| Crystal | Case | Method | Central atom–ligand distance d(Sn–Cl) [Å] | Sn–N separation [Å] | Smallest Cl–Sn–Cl valence angle [degrees] | θ_max(Cl–Sn–Cl) [degrees] | Smallest Cl–Sn–N bond angle [degrees] | Largest chlorine–tin–nitrogen bond angle [degrees] |
|---|---|---|---|---|---|---|---|---|
| gaseous SnCl3(NSi2H6) | name: trichloro(disilylamido)tin | ωB97X-D3(BJ) | 2.284 | 1.973 | 108 | 109 | 107 | 112 |